DFT results

crystal & space group & system & method & result \\
\hline
PdGa$_{3}$Sn intermetallic & No. 11 & (010) surface plane, slab thickness = 7.8 Å & DFT-PBEsol & density of electronic states g(E) within roughly 0.2 eV on either side of the Fermi level 0.303 states/eV per atom \\
cesium sodium vanadium oxide Cs$_{2}$NaVO$_{4}$ & No. 11 & neutral v$_{\mathrm{Cs}}$ center (7-fold site), periodic cell with 32 atoms & hybrid DFT (HSE06) & calculated largest E$_{g}$ near the Fermi energy 4.469 eV; calculated occupied-unoccupied gap 0.040 eV; net spin magnetization integrated over the cell 1 Bohr magnetons; maximum atom-resolved spin moment 0.402 Bohr magnetons \\
Sr$_{5}$N$_{2}$S$_{2}$ & No. 12 & - & DFT (r2SCAN) & calculated E$_{g}$ 1.13 eV \\
strontium copper silicide SrCuSi$_{3}$ & No. 107 & neutral V$_{\mathrm{Cu}}$ center, periodic cell with 25 atoms & DFT-PBEsol & density of electronic states g(E) within roughly 0.4 eV on either side of the Fermi level 0.273 states/eV per atom \\